Calculated properties

InGaSe2 (Pm), sheet, 2 layers / HSE06@PBE / EA: 4.13 eV
N1 W1 (No. 156), C_{N}, biaxial ε∥ = +1.2% on (0001), doping level 1/18 / PBE / electronic DOS in a window of about ±0.4 eV centered on the Fermi energy: 0.514 states/eV per atom
TaMoS4 (Cm), sheet, 2 layers / PBE+D3(BJ) / WF: 5.99 eV
Pb4Sn2Se4TeS (Amm2) / LAK (remark: doubtful: it includes the strain energy of another functional's geometry) / ΔH_mix relative to Pb2SnSe2Te (I4mm) and Pb2SnSe2S (I4mm): 5.926 meV per atom
Al5 N6 Y1 (No. 10) / PBE / heat of formation: -1.14 eV per atom
Ba4 O12 Ru1 Sn2 Ti1 (No. 139) / PBE (remark: doubtful) / electronic DOS in a window of about ±0.4 eV centered on the Fermi energy: 0.172 states/eV per atom / spin polarization near the Fermi level: -74.95 %
Al1 Bi2 O6 Sc1 (No. 146), neutral Sc_{Bi} (site 2 of 2), relative to the pure elements, supercell of 30 atoms / PBE / energy of formation: -5.09 eV
Nb, Ti_{Nb}, 1 out of 32 / LDA / electronic DOS in a window of about ±0.4 eV centered on the Fermi energy: 1.412 states/eV per atom
S1 Se1 W1 (No. 8) / PET-OMat-S+D3(BJ) (machine-learned potential) / volume per atom: 18.8 A^3/atom
KCNS (Pbcm), (010) surface, 13.1 Å film / MACE-MPA-0 (machine-learned potential) / γ_surf: 0.20 J m-2
(11-20) Mg1 O2 Zn1 surface (No. 156), thickness t = 6.6 Å / HSE06@PBE / E_vac − E_VBM: 7.30 eV
Mo1 Se1 Te1 (No. 12), two-dimensional (2D) nanosheet, number of layers: 2 / PBE+D3(BJ) / mean nearest-neighbour (NN) spacing: 2.591 Å / thickness t measured between outermost atomic centres: 10.38 Å / mean interlayer d-spacing: 6.705 Å
As3 Nb1 P1 Ta3 (No. 5) / PET-MAD-S 1.6 (machine-learned potential) / volume per atom: 17.0 A^3/atom
ZrSiO4 (F-43m) / MACE-MPA-0+D3(BJ) (machine-learned potential) / heat of formation: -3.01 eV per atom; vs measured: ZrSiO4 (zircon, I41/amd): formation enthalpy -2033.4 kJ/mol
S3 Se1 Ta1 W1 (No. 156), P_{S} (site 1 of 3), 8.33% P-doped / PBE+D3(BJ) / electronic DOS in a window of about ±0.4 eV centered on the Fermi energy: 0.366 states/eV per atom
Hf1 N2 Zr1 (No. 187), neutral Zr_{Hf}, -1.2% biaxial (0001) strain, 36-atom supercell, elemental reference states / PBE (remark: doubtful: it includes the strain energy of another functional's geometry) / energy of formation: 0.05 eV
Ag5 Au1 (No. 164), neutral V_{Ag} (site 2 of 3), 24-site supercell / PBEsol (remark: doubtful) / electronic DOS in a window of about ±0.4 eV centered on the Fermi energy: 0.268 states/eV per atom
C6 Nb3 Ta1 V2 (No. 12) / PBEsol / heat of formation: -0.57 eV per atom
C1 Hf1 N1 Ti1 (No. 160) / RPBE / electronic DOS in a window of about ±0.4 eV centered on the Fermi energy: 0.287 states/eV per atom
(001) FeSi-type OsSi surface (No. 198), thickness t = 7.2 Å / PET-MAD-S 1.6 (machine-learned potential) / γ_surf: 3.00 J m-2
VTaC2 (P4/mmm), Ti substituting for Ta, 1 in 8 / r2SCAN / electronic DOS in a window of about ±0.4 eV centered on the Fermi energy: 0.457 states/eV per atom
Hf1 S5 Se1 Sn2 (No. 156), Cl_{Se}, 1 out of 4 / PBE (remark: doubtful: it includes the strain energy of another functional's geometry) / ΔE_sub: -0.67 eV
Ba1 O4 Te1 (No. 88) / PBE / CBM effective mass: 0.51 m_e
Al12 W1 (No. 204), neutral W_{Al}, 26-atom cell, Al-rich growth conditions / PET-OMAD-S (machine-learned potential) / energy of formation: 1.55 eV